DFT results

Si(100)-(2×1), with one H on each dimer atom, carrying the product of Si-H* + MoO2Cl2 → Si-MoO2Cl* + HCl (with one of its O inserted into a bond of the surface), reaction MoOCl(μ-O)* + H2 → MoHO(μ-O)* + HCl, A = 1.18 nm² per cell
functional: r²SCAN+rVV10
remark: the precursor's own reaction is doubtful
dTS(H–Cl) of the bond formed in the reaction: 1.31 Å
dTS(Mo–H) of the bond formed in the reaction: 1.76 Å
H-H distance at the transition state, for a bond that the reaction breaks: 1.87 Å
lower bound on the imaginary frequency of the transition state: 706 cm^-1

non-crystalline Ta₂O₅ with 4.7 OH nm⁻², on which O-H* + MoOCl₄ → O-MoOCl₃* + HCl has taken place, reaction MoOCl3* + H2 → MoHOCl2* + HCl, A = 1.27 nm² per cell
functional: r²SCAN+rVV10
remark: one patch of a glass that a learned potential made; the precursor's own reaction is doubtful; the slab has a lower form
dTS(H–Cl) of the bond formed in the reaction: 1.68 Å
dTS(Mo–H) of the bond formed in the reaction: 1.93 Å
H-H distance at the transition state, for a bond that the reaction breaks: 0.91 Å
dTS(Mo–Cl) of the bond cleaved in the reaction: 3.05 Å
lower bound on the imaginary frequency of the transition state: 394 cm^-1
zero-point correction to the TS energy referenced to the separated reactants: 0.11 eV

Si₀.₅Ge₀.₅(100) with Si–Ge dimers each carrying OH on the Si and H on the Ge, the OH alternating sides along the row, reaction O-H* + HfCl4 → O-HfCl3* + HCl, A = 1.22 nm² per cell
functional: r²SCAN+rVV10
remark: one random arrangement of the alloy
dTS(H–Cl) of the bond formed in the reaction: 1.43 Å
dTS(Hf–O) of the bond formed in the reaction: 1.99 Å
dTS(O–H) of the bond cleaved in the reaction: 1.40 Å
dTS(Hf–Cl) of the bond cleaved in the reaction: 2.72 Å
lower bound on the imaginary frequency of the transition state: 447 cm^-1
zero-point correction to the TS energy referenced to the separated reactants: -0.11 eV

rutile SnO₂(110) terminated by 4.7 terminal and 4.7 bridging OH groups per nm², reaction O-H* + MoCl5 → O-MoCl4* + HCl, A = 1.29 nm² per cell
functional: r²SCAN+rVV10
remark: other bonds change too; sensitive to the slab's thickness; the saddle may be that of another motion
dTS(H–Cl) of the bond formed in the reaction: 1.33 Å
dTS(Mo–O) of the bond formed in the reaction: 1.74 Å
dTS(O–H) of the bond cleaved in the reaction: 1.64 Å
dTS(Mo–Cl) of the bond cleaved in the reaction: 3.98 Å
lower bound on the imaginary frequency of the transition state: 39 cm^-1
zero-point correction to the TS energy referenced to the separated reactants: -0.09 eV

native W oxide modelled as amorphous WO₃ at an OH density of 4.1 nm⁻², after the reaction O-H* + MoOCl₄ → O-MoOCl₃* + HCl, reaction MoOCl3* + H2 → MoHOCl2* + HCl, A = 1.46 nm² per cell
functional: r²SCAN+rVV10
remark: one patch of a glass that a learned potential made; the precursor's own reaction is doubtful; the reference surface relaxed to a lower form
dTS(H–Cl) of the bond formed in the reaction: 1.48 Å
dTS(Mo–H) of the bond formed in the reaction: 1.76 Å
H-H distance at the transition state, for a bond that the reaction breaks: 1.06 Å
dTS(Mo–Cl) of the bond cleaved in the reaction: 2.76 Å
lower bound on the imaginary frequency of the transition state: 125 cm^-1
zero-point correction to the TS energy referenced to the separated reactants: 0.09 eV

H/Ge(100)-(2×1) at one H per dimer atom, reaction Ge-H* + SiHCl3 → Ge-SiHCl2* + HCl, A = 1.28 nm² per cell
functional: r²SCAN+rVV10
dTS(H–Cl) of the bond formed in the reaction: 1.89 Å
dTS(Si–Ge) of the bond formed in the reaction: 2.78 Å
dTS(Ge–H) of the bond cleaved in the reaction: 1.85 Å
dTS(Si–Cl) of the bond cleaved in the reaction: 2.87 Å
lower bound on the imaginary frequency of the transition state: 556 cm^-1